Calculated properties

Compound & System & Functional & Remark & Result \\
\hline
InGaZnO4 quenched into the amorphous state at 3 K ps⁻¹ & Zn atom (bonded to 4 O at 1.91 to 2.14 Å), defect-free, melt-quenched sample 7 & HSE06 on r²SCAN geometries & such values missed their lab check; a learned potential made the glass & C_Q(⁶⁷Zn) -20.6 MHz \\
amorphous indium gallium zinc oxide with an atomic ratio of In:Ga:Zn = 1:1:2 & Zn atom (bonded to 4 O; 2.72 Å from the defect) at interstitial H (charge -1; as H on metal; nearest metals Ga at 1.7 Å, In at 1.9 Å, Zn at 2.7 Å, In at 3.1 Å and Zn at 3.2 Å) & HSE06 on r²SCAN geometries & such values missed their lab check; a learned potential made the glass; usually not the lowest form at this charge & C_Q(⁶⁷Zn) 19.4 MHz \\
amorphous In-Ga-Zn oxide (In:Ga:Zn = 2:1:2) & Zn atom (bonded to 3 O; to 4 O without the defect; 2.68 Å from the defect) at interstitial H (charge -1; as a hydroxyl; nearest metals Ga at 2.5 Å, Ga at 2.6 Å, Zn at 2.7 Å, Zn at 2.7 Å and Zn at 3.0 Å) & r²SCAN & such values missed their lab check; a learned potential made the glass; it may ionize in a larger cell; metals trap two of the electrons, and in HSE06 such forms are almost never as stable as charge +1; includes a lasting rearrangement of the glass & C_Q(⁶⁷Zn) -9.5 MHz; quadrupolar asymmetry 0.28 \\
amorphous In-Ga-Zn oxide (In:Ga:Zn = 5:1:6) & Zn atom (bonded to 4 O; 2.92 Å from the defect) at an O vacancy (charge 0; the missing O was bonded to 1 In, 1 Ga and 2 Zn; nearest metals Ga at 1.7 Å, In at 1.8 Å, Zn at 1.9 Å, Zn at 2.8 Å and Zn at 2.9 Å) & r²SCAN & such values missed their lab check; a learned potential made the glass & C_Q(⁶⁷Zn) 22.4 MHz; quadrupolar asymmetry 0.48 \\
amorphous indium gallium zinc oxide with an atomic ratio of In:Ga:Zn = 4:2:3 & Zn atom (bonded to 4 O at 1.92 to 2.02 Å), defect-free, melt-quenched sample 4 & HSE06 on r²SCAN geometries & such values missed their lab check; a learned potential made the glass & C_Q(⁶⁷Zn) 35.7 MHz \\
a-GaZnO (Ga:Zn = 1:5) & Zn atom (bonded to 4 O; 3.11 Å from the defect) at interstitial H (charge -1; as H on metal; nearest metals Ga at 1.6 Å, Zn at 2.0 Å, Zn at 2.8 Å, Zn at 2.9 Å and Zn at 3.1 Å) & HSE06 on r²SCAN geometries & such values missed their lab check; a learned potential made the glass; usually not the lowest form at this charge; includes a lasting rearrangement of the glass & C_Q(⁶⁷Zn) 30.9 MHz \\
amorphous indium gallium zinc oxide with an atomic ratio of In:Ga:Zn = 1:3:6 & Zn atom (bonded to 5 O; 3.31 Å from the defect) at interstitial H (charge -1; as a hydroxyl; nearest metals Zn at 2.4 Å, Zn at 2.5 Å, Ga at 2.8 Å, Ga at 2.9 Å and Zn at 2.9 Å) & r²SCAN & such values missed their lab check; a learned potential made the glass; it may ionize in a larger cell; metals trap two of the electrons, and in HSE06 such forms are almost never as stable as charge +1 & C_Q(⁶⁷Zn) -16.3 MHz; quadrupolar asymmetry 0.42 \\
amorphous indium gallium zinc oxide with an atomic ratio of In:Ga:Zn = 5:1:3 & Zn atom (bonded to 4 O; 2.94 Å from the defect) at interstitial H (charge -1; as H on metal; nearest metals Zn at 1.6 Å, Zn at 1.7 Å, Zn at 2.9 Å, In at 2.9 Å and Ga at 3.0 Å) & HSE06 on r²SCAN geometries & such values missed their lab check; a learned potential made the glass; usually not the lowest form at this charge & C_Q(⁶⁷Zn) -23.0 MHz \\
amorphous In-Ga-Zn oxide (In:Ga:Zn = 3:1:1) & Zn atom (neighbours O at 2.04, 2.08, 2.11 and 2.13 Å; H at 1.67 Å; nearest metal Zn at 2.92 Å; 1.67 Å from the defect) at interstitial H (charge -1; as H on metal; nearest metals Zn at 1.7 Å, In at 1.9 Å, In at 3.0 Å, In at 3.3 Å and Ga at 3.4 Å) & HSE06 on r²SCAN geometries & such values missed their lab check; a learned potential made the glass; usually not the lowest form at this charge & C_Q(⁶⁷Zn) 19.3 MHz; quadrupolar asymmetry 0.82 \\
a-InZnO (In:Zn = 1:3) & Zn atom (bonded to 4 O at 1.87 to 2.10 Å), defect-free, melt-quenched sample 2 & r²SCAN & such values missed their lab check; a learned potential made the glass & C_Q(⁶⁷Zn) -26.3 MHz; quadrupolar asymmetry 0.85 \\
amorphous indium gallium zinc oxide with an atomic ratio of In:Ga:Zn = 1:3:2 & Zn atom (bonded to 4 O; to 5 O without the defect; 2.32 Å from the defect) at an O vacancy holding two H (charge 0; as two H on metals; the missing O was bonded to 1 In, 1 Ga and 2 Zn; nearest metals Zn at 1.7 Å, Ga at 1.9 Å, Zn at 2.3 Å, In at 2.4 Å and Zn at 3.5 Å) & r²SCAN & such values missed their lab check; a learned potential made the glass & C_Q(⁶⁷Zn) 27.6 MHz; quadrupolar asymmetry 0.74 \\
a-GaZnO (Ga:Zn = 1:2) & Zn atom (neighbours O at 1.91, 1.91 and 2.03 Å; H at 1.71 Å; nearest metal Zn at 2.61 Å; 1.71 Å from the defect) at an O vacancy holding two H (charge 0; as two H on metals; the missing O was bonded to 1 Ga and 3 Zn; nearest metals Zn at 1.6 Å, Ga at 1.9 Å, Zn at 1.9 Å, Zn at 3.0 Å and Zn at 3.2 Å) & r²SCAN & such values missed their lab check; a learned potential made the glass & C_Q(⁶⁷Zn) 21.0 MHz; quadrupolar asymmetry 0.42 \\
amorphous indium gallium zinc oxide with an atomic ratio of In:Ga:Zn = 1:1:4 & Zn atom (bonded to 4 O; 3.34 Å from the defect) at an O vacancy (charge 0; the missing O was bonded to 4 Zn; nearest metals Zn at 1.5 Å, Zn at 1.8 Å, Zn at 1.9 Å, Zn at 3.2 Å and Zn at 3.3 Å) & HSE06 on r²SCAN geometries & such values missed their lab check; a learned potential made the glass & C_Q(⁶⁷Zn) -35.9 MHz \\
amorphous indium gallium zinc oxide with an atomic ratio of In:Ga:Zn = 3:1:2 & Zn atom (bonded to 4 O; 2.32 Å from the defect) at an O vacancy (charge 0; the missing O was bonded to 1 In and 3 Zn; nearest metals In at 1.7 Å, Zn at 2.0 Å, Zn at 2.3 Å, Zn at 2.5 Å and Zn at 3.4 Å) & r²SCAN & such values missed their lab check; a learned potential made the glass; it may ionize in a larger cell & C_Q(⁶⁷Zn) 34.0 MHz; quadrupolar asymmetry 0.71 \\
a-InZnO (In:Zn = 1:1) & Zn atom (bonded to 5 O at 1.93 to 2.48 Å), defect-free, melt-quenched sample 3 & r²SCAN with semicore states & such values missed their lab check; a learned potential made the glass & C_Q(⁶⁷Zn) -23.8 MHz \\
amorphous indium gallium zinc oxide with an atomic ratio of In:Ga:Zn = 1:2:1 & Zn atom (bonded to 4 O; 2.92 Å from the defect) at interstitial H (charge +1; as a hydroxyl; nearest metals Ga at 2.4 Å, Ga at 2.4 Å, Zn at 2.4 Å, Ga at 2.7 Å and Zn at 2.9 Å) & HSE06 on r²SCAN geometries & such values missed their lab check; a learned potential made the glass & C_Q(⁶⁷Zn) -22.0 MHz \\